- gallium arsenide, (001) plane strained biaxially by -2%: DFT (PBEsol) lowest ω<sub>opt</sub>(Γ) (< 0 if imaginary) 271.2 1/cm